Simulation summary

crystal, space group, case, theory, remark, average electron effective mass [m₀]
Cs2HgRb2Sb2, No. 166, "+2% biaxial strain parallel to (0001), zero out-of-plane strain", r2SCAN, -, 0.29
Cd2SSeTe2Zn2, No. 38, (001) in-plane biaxial strain of -0.8%, PBEsol+D3(BJ), doubtful: the differences between the cells may be largely numerical noise or rounding, 0.09
Al4AsSb3, Pc, -, r2SCAN, doubtful, 0.19
ordered Cs0.5Li0.5O, No. 15, -, LAK, -, 1.73